According to r2SCAN+rVV10, Tb(SeO3)I [Pnma, No. 62] has a shear modulus of 18 GPa and a Young's modulus of 48 GPa.